First-principles data

Q: What does r2SCAN+rVV10 give for Cs<sub>2</sub>La<sub>2</sub>AsS<sub>2</sub> in R-3m, no. 166?
A: The D<sub>calc</sub> is 4.19 g/cc, the formation energy with respect to competing phases is 24 meV/atom, the E<sub>coh</sub> is 4.51 eV atom⁻¹ and the total density of states (TDOS) at E<sub>F</sub> is 0.33 per eV per atom.

Q: What does r2SCAN meta-GGA give for Hf<sub>3</sub>GaC in Cmcm, no. 63?
A: The shear modulus G is 111 GPa and the Young's modulus of elasticity is 269 GPa.

Q: What does r2SCAN meta-GGA give for Lu<sub>3</sub>Y<sub>4</sub>Pd<sub>4</sub> in I4/mmm, no. 139?
A: The shear modulus G is 33 GPa and the Young's modulus of elasticity is 87 GPa.

Task: estimate the r2SCAN meta-GGA result for Sc<sub>3</sub>Co<sub>7</sub>Ni<sub>5</sub> in Fm-3m, no. 225.
Answer: net spin moment 0.78 μB/atom

Q: What does r2SCAN meta-GGA give for Bi<sub>11</sub>MnO<sub>11</sub>(SO<sub>3</sub>)<sub>6</sub>F in P1, no. 1?
A: The V/N is 14.1 Å³ per atom.

Task: estimate the r2SCAN meta-GGA result for RaHfN<sub>2</sub> in P4/nmm, no. 129.
Answer: theoretical minimum direct band gap 1.67 eV

Task: estimate the r2SCAN+rVV10 result for cubic lead(II) titanate.
Answer: shear modulus G 106 GPa and Young's modulus of elasticity 270 GPa
When PbTiO3 (P4mm) is measured, the Young's modulus is 81 GPa (298 K).

Task: estimate the r2SCAN meta-GGA result for H<sub>i</sub> in ZrGeSb in P4/nmm, no. 129.
Answer: E<sub>b</sub> of one added H atom -0.32 eV, partial atomic volume of a single added H atom 2.8 Å3 and Δμ<sub>tot</sub> of the cell upon incorporation of a single H atom 0.00 μB